First-principles data

an optimally tuned hybrid (PBE-based) gives monoclinic LaCuTeS [P21/c, #14] a tuned short-range exact-exchange admixture of 29.3 % and a spread of the Wannier function used for tuning of 3.54 Å².

an optimally tuned hybrid (PBE-based) predicts that tetragonal Cd4BeSe5 [I-4, #82] has a tuned short-range exact-exchange admixture of 33.8 % and a spread of the Wannier function used for tuning of 2.97 Å².

an optimally tuned hybrid (PBE-based) predicts that MgHg2Se3 [Imm2] has a tuned short-range exact-exchange admixture of 28.2 % and a spread of the Wannier function used for tuning of 3.67 Å².

an optimally tuned hybrid (PBE-based) gives cubic Ga8As7P [F-43m, #216] a tuned short-range exact-exchange admixture of 27.1 % and a spread of the Wannier function used for tuning of 3.64 Å².

an optimally tuned hybrid (PBE-based) gives monoclinic YSbSe3 [P21/m, #11] a tuned short-range exact-exchange admixture of 32.2 % and a spread of the Wannier function used for tuning of 2.51 Å².

an optimally tuned hybrid (PBE-based) predicts that rhombohedral Ge8Te7Se [R3m, #160] has a tuned short-range exact-exchange admixture of 21.0 % and a spread of the Wannier function used for tuning of 4.22 Å².

an optimally tuned hybrid (PBE-based) gives tetragonal SrO2 [I4/mmm, #139] a tuned short-range exact-exchange admixture of 37.7 % and a spread of the Wannier function used for tuning of 1.58 Å².

an optimally tuned hybrid (PBE-based) gives tetragonal ZnBeSi2N4 [I-4, #82] a tuned short-range exact-exchange admixture of 26.8 % and a spread of the Wannier function used for tuning of 1.35 Å².

an optimally tuned hybrid (PBE-based) gives kesterite Ag2ZnGeS4 [I-4] a tuned short-range exact-exchange admixture of 27.3 % and a spread of the Wannier function used for tuning of 2.21 Å².

an optimally tuned hybrid (PBE-based) gives BiTaO4 [Pnna] a tuned short-range exact-exchange admixture of 23.7 % and a spread of the Wannier function used for tuning of 1.15 Å².

an optimally tuned hybrid (PBE-based) predicts that tetragonal Cu2GaAlTe4 [I-4, #82] has a tuned short-range exact-exchange admixture of 31.5 % and a spread of the Wannier function used for tuning of 3.18 Å².

an optimally tuned hybrid (PBE-based) gives tetragonal CsLiZnTe2 [I-4m2, #119] a tuned short-range exact-exchange admixture of 34.6 % and a spread of the Wannier function used for tuning of 3.28 Å².

an optimally tuned hybrid (PBE-based) gives monoclinic Zn3SeS2 [Cc, #9] a tuned short-range exact-exchange admixture of 34.9 % and a spread of the Wannier function used for tuning of 2.97 Å².

an optimally tuned hybrid (PBE-based) gives kyawthuite (BiSbO4) [C2/c, #15] a tuned short-range exact-exchange admixture of 23.4 % and a spread of the Wannier function used for tuning of 0.99 Å².

an optimally tuned hybrid (PBE-based) gives tetragonal CuBe2AlTe4 [I-42m, #121] a tuned short-range exact-exchange admixture of 34.5 % and a spread of the Wannier function used for tuning of 2.97 Å².

an optimally tuned hybrid (PBE-based) gives columbite CaNb2O6 a tuned short-range exact-exchange admixture of 23.8 % and a spread of the Wannier function used for tuning of 1.08 Å².

an optimally tuned hybrid (PBE-based) predicts that orthorhombic Rb3Y(BO3)2 [Pnnm, #58] has a tuned short-range exact-exchange admixture of 32.0 % and a spread of the Wannier function used for tuning of 2.24 Å².

an optimally tuned hybrid (PBE-based) gives monoclinic Zn3Te2Se [Cc, #9] a tuned short-range exact-exchange admixture of 35.2 % and a spread of the Wannier function used for tuning of 3.45 Å².

an optimally tuned hybrid (PBE-based) gives cubic ZrOSe [P213, #198] a tuned short-range exact-exchange admixture of 29.0 % and a spread of the Wannier function used for tuning of 2.56 Å².

an optimally tuned hybrid (PBE-based) predicts that tetragonal AcNbO4 [I41/a, #88] has a tuned short-range exact-exchange admixture of 24.3 % and a spread of the Wannier function used for tuning of 1.14 Å².

an optimally tuned hybrid (PBE-based) predicts that GeSiO4 [P3121] has a tuned short-range exact-exchange admixture of 34.9 % and a spread of the Wannier function used for tuning of 1.43 Å².

an optimally tuned hybrid (PBE-based) gives orthorhombic KSn3As3 [Pnma, #62] a tuned short-range exact-exchange admixture of 22.4 % and a spread of the Wannier function used for tuning of 5.91 Å².

an optimally tuned hybrid (PBE-based) gives orthorhombic Ba2Ta2O7 [Cmcm, #63] a tuned short-range exact-exchange admixture of 24.9 % and a spread of the Wannier function used for tuning of 1.43 Å².

an optimally tuned hybrid (PBE-based) predicts that monoclinic CuGe2P3 [Cc, #9] has a tuned short-range exact-exchange admixture of 18.6 % and a spread of the Wannier function used for tuning of 3.49 Å².